LaN₂ (No. 15), (0 1 0) facet, thickness t = 8.2 Å | PBEsol | calculated band gap 0.00 eV
RuAl₂ (No. 139), Si(Ru), 1 of 9 replaced | HSE06 | calculated gap between filled and empty levels 0.000 eV
InAlBP₃ (No. 44), (0 1 0) facet, thickness t = 7.4 Å | HSE06 | calculated smallest direct gap 1.234 eV
SrNiGe₂ (No. 166), (112̄0) facet, thickness t = 6.0 Å | HSE06 | calculated band gap 0.00 eV
Cd₅ZnSe₃Te₃ (No. 156), Bi(Te) (site 2 of 3), 1 of 9 replaced | r2SCANh (remark: doubtful: a missing or small moment may come from starting with too little spin, or none) | calculated widest gap near the Fermi level 0.725 eV | calculated gap between filled and empty levels 0.000 eV | net spin moment of the cell 0.000 μB | largest spin moment on one atom 0.000 μB
MgPtAs (No. 216), Mg(Pt)×, periodic cell with 48 atoms | PBEsol+SOC | density of states within about 0.4 eV of the Fermi level 0.403 states/eV per atom
Rh5InAl4 (P4/mmm) | PET-OMat-S (machine-learned potential) | shear modulus (Hill average) 83.63 GPa | Young's modulus (Hill average) 216.5 GPa | elastic constant C11 307.7 GPa | elastic constant C12 99.42 GPa | elastic constant C13 128.8 GPa | elastic constant C33 249.7 GPa
Zr8Sn (I4/mmm), (110) surface, 13.6 Å film | PBEsol | surface energy 1.83 J/m2
barium molybdate (No. 15), Ir(Mo), 1 of 4 replaced | r²SCAN | reflectance at 589 nm 13.28 % | refractive index at 589 nm 2.147 | extinction coefficient at 589 nm 0.000 | refractive index at 193 nm 2.104 | extinction coefficient at 193 nm 0.662
Hf₃Sn₂Se₅Te₅ (No. 1), Vac(Se)× (site 2 of 5), 30 atoms per supercell, pure elements as reference | r2SCAN+D3(BJ) | formation energy 1.05 eV
CuNb₂Se₆ (No. 12) | r2SCAN+D3(BJ) | volume 21.9 Å³/atom
Pt12Si3Ge (P-42m) | r²SCAN | volume 14.9 Å³/atom
HfTiPd₄O₁₂ (No. 12) | SG4 (remark: doubtful) | hole mass (harmonic mean over directions) 1.260 m_e
NbVI₆ (No. 162) | PBEsol+DMFT | largest lasting moment of a d shell in the paramagnet 2.851 μB | largest instantaneous moment of a d shell 3.048 μB
HfFe₄Pd (No. 216), Hf(Pd)×, periodic cell with 24 atoms | r²SCAN | density of states within about 0.4 eV of the Fermi level 0.673 states/eV per atom | spin polarisation near the Fermi level -48.05 % | net spin moment of the cell 35.31 μB | largest spin moment on one atom 2.579 μB
WRu₂Ga (No. 123) | PBEsol | bulk modulus 278 GPa
Y₃Sc₅N₈ (No. 10), Vac(N)× (site 4 of 4), 32 atoms per supercell, pure elements as reference | HSE06 (remark: doubtful: it includes the strain energy of another functional's geometry) | formation energy 3.66 eV
ordered Zr₀.₅Ti₀.₅As (No. 164) | PBEsol | lattice constant a 3.695 Å | lattice constant c 12.39 Å | density 6.548 g/cm³ | mean distance to the nearest neighbour 2.595 Å | shortest distance between two atoms 2.526 Å
Al₅NP₃As (No. 44), (0 1 0) facet, thickness t = 7.5 Å | PBEsol | calculated band gap 1.00 eV
Pu₂TaRh₉ (No. 164) | PBEsol+D3(BJ) (remark: doubtful: a missing or small moment may come from starting with too little spin, or none) | formation energy -0.31 eV/atom
MgZn₅SSe₅ (No. 6), Vac(Zn)× (site 1 of 5), 24 atoms per supercell, pure elements as reference | PET-OMat-S+D3(BJ) (machine-learned potential) | formation energy 3.27 eV
Hf₂TiTe₆, Vac(Te)× (next to 3 Hf) in a sheet, 27 atoms per supercell, pure elements as reference | rev-vdW-DF2 (remark: doubtful: it includes the strain energy of another functional's geometry) | formation energy 2.59 eV
Cu₄Zn₅ (No. 139), (1 1 0) facet, thickness t = 11.2 Å | r²SCAN | surface energy 1.29 J/m2
Pd₇In₃ (No. 12), (0 1 0) facet, thickness t = 8.2 Å | HSE06 | calculated band gap 0.00 eV